Computed values

tetragonal PtAg8 (No. 139)
functional: PET-OMAD-S (machine-learned potential)
polycrystalline shear modulus in the Voigt-Reuss-Hill approximation: 42.49 GPa
E_Hill: 114.7 GPa
C11: 196.7 GPa
C12: 77.05 GPa
C13: 107.8 GPa
C33: 162.7 GPa

orthorhombic Nb5W3 (No. 65)
functional: MACE-MPA-0 (machine-learned potential)
polycrystalline shear modulus in the Voigt-Reuss-Hill approximation: 65.86 GPa
E_Hill: 181.2 GPa
highest Γ-point phonon frequency of the simulation cell: 248.3 cm⁻¹
ν (Hill average): 0.376
aggregate compressional wave velocity V_P: 5.210 km s⁻¹
aggregate shear-wave velocity V_S: 2.325 km s⁻¹

orthorhombic SrYAuSe3 (No. 63)
functional: DFT-PBEsol
polycrystalline shear modulus in the Voigt-Reuss-Hill approximation: 17.83 GPa
E_Hill: 48.10 GPa
ν (Hill average): 0.349

Ag2ClI (I-42d)
functional: PET-OMAD-S (machine-learned potential)
polycrystalline shear modulus in the Voigt-Reuss-Hill approximation: 3.91 GPa
E_Hill: 11.30 GPa
C11: 36.55 GPa
C12: 32.68 GPa
C13: 34.03 GPa
C33: 39.20 GPa

La2ZnPtO6 (R-3)
functional: SevenNet-0 (machine-learned potential)
polycrystalline shear modulus in the Voigt-Reuss-Hill approximation: 45.24 GPa
E_Hill: 122.9 GPa
C11: 217.0 GPa
C12: 138.8 GPa
C13: 103.4 GPa
C33: 190.7 GPa

Cu3NiSe4 (P-43m)
functional: MACE-MPA-0 (machine-learned potential)
polycrystalline shear modulus in the Voigt-Reuss-Hill approximation: 14.50 GPa
E_Hill: 36.87 GPa
C11: 39.51 GPa
C12: 20.53 GPa
C44: 19.27 GPa
highest Γ-point phonon frequency of the simulation cell: 199.2 cm⁻¹

tetragonal ordered Hg0.5Zn0.5Se (No. 122)
functional: MACE-MPA-0 (machine-learned potential)
polycrystalline shear modulus in the Voigt-Reuss-Hill approximation: 17.34 GPa
E_Hill: 46.27 GPa
C11: 60.45 GPa
C12: 40.84 GPa
C13: 40.46 GPa
C33: 55.69 GPa

tetragonal La2PtN2 (No. 139)
functional: MACE-MPA-0 (machine-learned potential)
polycrystalline shear modulus in the Voigt-Reuss-Hill approximation: 44.05 GPa
E_Hill: 114.2 GPa
C11: 161.3 GPa
C12: 51.32 GPa
C13: 58.81 GPa
C33: 183.0 GPa

monoclinic Mg2PbSnTe4 (No. 10)
functional: DFT-PBEsol
polycrystalline shear modulus in the Voigt-Reuss-Hill approximation: 24.52 GPa
E_Hill: 62.83 GPa
ν (Hill average): 0.281
aggregate compressional wave velocity V_P: 3.577 km s⁻¹
aggregate shear-wave velocity V_S: 1.974 km s⁻¹
θ_D^el: 212.7 K

Ti2Ta5 (I4/mmm)
functional: SevenNet-l3i5 (machine-learned potential)
polycrystalline shear modulus in the Voigt-Reuss-Hill approximation: 20.14 GPa
E_Hill: 57.78 GPa
C11: 181.8 GPa
C12: 135.9 GPa
C13: 127.3 GPa
C33: 173.5 GPa

orthorhombic K2TlInAu4I8 (No. 16)
functional: PET-MAD-S 1.6 (machine-learned potential)
polycrystalline shear modulus in the Voigt-Reuss-Hill approximation: 3.26 GPa
E_Hill: 8.87 GPa
highest Γ-point phonon frequency of the simulation cell: 186.2 cm⁻¹
ν (Hill average): 0.360
aggregate compressional wave velocity V_P: 1.592 km s⁻¹
aggregate shear-wave velocity V_S: 0.744 km s⁻¹

hexagonal LaPtAs (No. 187)
functional: PET-OMat-S (machine-learned potential)
polycrystalline shear modulus in the Voigt-Reuss-Hill approximation: 39.88 GPa
E_Hill: 105.5 GPa
C11: 187.1 GPa
C12: 107.3 GPa
C13: 54.95 GPa
C33: 124.1 GPa